Computed values

Crystal & Symmetry & Theory & Highest Γ-point phonon frequency of the simulation cell [cm^-1] \\
\hline
V2PbO6 & C222 & r2SCAN & 972.5 \\